{"formula": "orthorhombic FeCoB3", "sg": "No. 63", "xc": "DFT (r2SCAN)", "modulus of rigidity [GPa]": 122, "Young's modulus [GPa]": 312}
{"formula": "orthorhombic Sc3As2S", "sg": "No. 71", "xc": "DFT (r2SCAN)", "modulus of rigidity [GPa]": 67, "Young's modulus [GPa]": 162}
{"formula": "monoclinic Ba2Pd(AsO4)2", "sg": "No. 12", "xc": "DFT (r2SCAN)", "modulus of rigidity [GPa]": 21, "Young's modulus [GPa]": 55}
{"formula": "cubic ZnAl5O8", "sg": "No. 216", "xc": "DFT (PBEsol)", "modulus of rigidity [GPa]": 70, "Young's modulus [GPa]": 188}
{"formula": "dehydroxylated pyrophyllite (Al2Si4O11)", "xc": "r²SCAN+rVV10", "modulus of rigidity [GPa]": 38, "Young's modulus [GPa]": 93}
{"formula": "orthorhombic sodium metasilicate", "sg": "No. 36", "xc": "r²SCAN+rVV10", "modulus of rigidity [GPa]": 37, "Young's modulus [GPa]": 95}
{"formula": "Mn2V3O8", "sg": "Pca21", "xc": "r²SCAN+U", "modulus of rigidity [GPa]": 47, "Young's modulus [GPa]": 128}
{"formula": "Ag3Al", "sg": "R3", "xc": "DFT (r2SCAN)", "modulus of rigidity [GPa]": 38, "Young's modulus [GPa]": 101}